Formula & Symmetry & System & Theory & Remark & V/N [Å³/atom] \\
\hline
Mn3Cr5Fe3Si5 & R3m & +1.5% biaxial strain in the (0001) plane & DFT-r2SCAN & doubtful & 12.3 \\
hexagonal Co$_5$Ca & P6/mmm & - & DFT-PBEsol & - & 13.3 \\